{"formula": "Ag2MnSnTe4", "sg": "I-42m", "xc": "r²SCAN", "calculated density [g cm⁻³]": 5.66, "energy above the convex hull of competing phases [meV/atom]": 2, "cohesive energy [eV per atom]": 2.93}
{"formula": "MgCdS2", "sg": "I-42d", "xc": "r²SCAN+rVV10", "calculated density [g cm⁻³]": 3.52, "energy above the convex hull of competing phases [meV/atom]": 29, "cohesive energy [eV per atom]": 3.54}
{"formula": "FeOCl", "sg": "Pca21", "xc": "r²SCAN+U", "calculated density [g cm⁻³]": 2.78, "energy above the convex hull of competing phases [meV/atom]": 82, "measured": "FeOCl (Pmmn): density 3.606 g/cm³ (single crystal, X-ray density)"}
{"formula": "YZrFe4Si4", "sg": "P4/mmm", "xc": "r²SCAN", "calculated density [g cm⁻³]": 5.74, "energy above the convex hull of competing phases [meV/atom]": 15, "cohesive energy [eV per atom]": 5.27, "Fermi-level density of states [per eV per atom]": 0.34}
{"formula": "antiperovskite Sc3SnC", "xc": "r²SCAN", "calculated density [g cm⁻³]": 4.77, "cohesive energy [eV per atom]": 5.49, "Fermi-level density of states [per eV per atom]": 0.507}
{"formula": "CsSbS2", "sg": "C2/c", "xc": "r²SCAN+rVV10", "calculated density [g cm⁻³]": 3.73, "energy above the convex hull of competing phases [meV/atom]": 27, "cohesive energy [eV per atom]": 3.30}
{"formula": "La2CSe", "sg": "R-3m", "xc": "GGA-PBE", "calculated density [g cm⁻³]": 6.17, "energy above the convex hull of competing phases [meV/atom]": 75, "cohesive energy [eV per atom]": 5.73, "Fermi-level density of states [per eV per atom]": 0.12}
{"formula": "La2PtCuGe6", "sg": "P4mm", "xc": "r²SCAN", "calculated density [g cm⁻³]": 8.09, "cohesive energy [eV per atom]": 4.70, "Fermi-level density of states [per eV per atom]": 0.252}
{"formula": "Sn2Mo3O8", "sg": "R3m", "xc": "r²SCAN+rVV10", "calculated density [g cm⁻³]": 5.66, "cohesive energy [eV per atom]": 5.59}
{"formula": "Mn2SiO4", "sg": "Pnma", "xc": "r²SCAN+U+rVV10", "calculated density [g cm⁻³]": 4.16, "energy above the convex hull of competing phases [meV/atom]": -26, "measured": "density 4.1 g/cm³ (293 K)"}
{"formula": "dicalcium ferrite", "sg": "Pmn2_1", "xc": "r²SCAN+U", "calculated density [g cm⁻³]": 3.89, "energy above the convex hull of competing phases [meV/atom]": 136, "measured": "Ca2Fe2O5 (Pnma): density 4.02 g/cm³ (single crystal, X-ray density, X-ray diffraction)"}
{"formula": "La2AgAl", "sg": "Fm-3m", "xc": "GGA-PBE", "calculated density [g cm⁻³]": 6.05, "energy above the convex hull of competing phases [meV/atom]": 50, "cohesive energy [eV per atom]": 3.89, "Fermi-level density of states [per eV per atom]": 1.25}
{"formula": "BaSrCrF6", "sg": "Pmmm", "xc": "r²SCAN+U", "calculated density [g cm⁻³]": 3.49}
{"formula": "ScOsC2", "sg": "Cmcm", "xc": "r²SCAN", "calculated density [g cm⁻³]": 9.02, "energy above the convex hull of competing phases [meV/atom]": 245, "cohesive energy [eV per atom]": 6.98, "Fermi-level density of states [per eV per atom]": 0.44}
{"formula": "Sr6Mn3O10", "sg": "Immm", "xc": "r²SCAN+U", "calculated density [g cm⁻³]": 5.14, "Fermi-level density of states [per eV per atom]": 0.05}
{"formula": "Ni4SiSe2", "sg": "P2_1/m", "xc": "r²SCAN+rVV10", "calculated density [g cm⁻³]": 6.84, "energy above the convex hull of competing phases [meV/atom]": 79, "cohesive energy [eV per atom]": 4.63, "Fermi-level density of states [per eV per atom]": 0.67}
{"formula": "VF4", "sg": "P21/c", "xc": "r²SCAN+U", "calculated density [g cm⁻³]": 3.30, "energy above the convex hull of competing phases [meV/atom]": -30, "measured": "density 3.15 g/cm³ (293 K, pyknometry)"}
{"formula": "ScRu2B2", "sg": "I4/mmm", "xc": "r²SCAN", "calculated density [g cm⁻³]": 6.64, "energy above the convex hull of competing phases [meV/atom]": 233, "cohesive energy [eV per atom]": 6.28, "Fermi-level density of states [per eV per atom]": 0.35}
{"formula": "double perovskite barium indium tantalate", "xc": "r²SCAN", "calculated density [g cm⁻³]": 7.73, "energy above the convex hull of competing phases [meV/atom]": -71, "cohesive energy [eV per atom]": 6.13}
{"formula": "antiperovskite La3InN", "sg": "Pm-3m", "xc": "r²SCAN", "calculated density [g cm⁻³]": 6.67, "cohesive energy [eV per atom]": 4.83, "Fermi-level density of states [per eV per atom]": 0.44, "measured": "density 6.821 g/cm³ (cubic, calculated from X-ray lattice parameter)"}
{"formula": "Cs2HgO2", "sg": "I4/mmm", "xc": "r²SCAN+rVV10", "calculated density [g cm⁻³]": 6.04, "cohesive energy [eV per atom]": 2.80}
{"formula": "LiBe2BS4", "sg": "Pc", "xc": "GGA-PBE", "calculated density [g cm⁻³]": 2.31, "cohesive energy [eV per atom]": 4.33}
{"formula": "SrScCl5", "sg": "I4/mmm", "xc": "r²SCAN", "calculated density [g cm⁻³]": 2.21, "energy above the convex hull of competing phases [meV/atom]": 86, "cohesive energy [eV per atom]": 4.29}
{"formula": "Cu3NbTe2Se2", "sg": "Cmm2", "xc": "r²SCAN", "calculated density [g cm⁻³]": 5.88, "energy above the convex hull of competing phases [meV/atom]": 2, "cohesive energy [eV per atom]": 3.95}